Within DFT-r2SCAN, SnTaNbO₆ (P3̄1c) is found to have a bulk-to-shear modulus ratio of 2.33, a longitudinal sound velocity of 4.96 km s⁻¹, a transverse acoustic velocity of 2.59 km s⁻¹, a Debye sound velocity v_D of 2.90 km s⁻¹, a θ_D of 358 K and a κ_L,min of 0.97 W/m·K. ferric sulfate (R3̄) was studied in r²SCAN+U, where its bulk-to-shear modulus ratio equals 1.45, its longitudinal sound velocity equals 5.73 km s⁻¹, its transverse acoustic velocity equals 3.44 km s⁻¹, its Debye sound velocity v_D equals 3.80 km s⁻¹, its θ_D equals 482 K and its κ_L,min equals 1.3 W/m·K. Within r²SCAN+rVV10, Sr₃Pt₃Bi₄ (I4̄3d) (remark: metallic, and in good metals electrons carry most of the heat) is found to have a bulk-to-shear modulus ratio of 4.02, a longitudinal sound velocity of 2.86 km s⁻¹, a transverse acoustic velocity of 1.24 km s⁻¹, a Debye sound velocity v_D of 1.40 km s⁻¹, a θ_D of 138 K and a κ_L,min of 0.33 W/m·K. Within DFT-r2SCAN, Ca₂PdAu₃Ga₄ (P4̄m2) (remark: metallic, and in good metals electrons carry most of the heat) is found to have a bulk-to-shear modulus ratio of 3.60, a longitudinal sound velocity of 3.67 km s⁻¹, a transverse acoustic velocity of 1.65 km s⁻¹, a Debye sound velocity v_D of 1.86 km s⁻¹, a θ_D of 205 K and a κ_L,min of 0.53 W/m·K.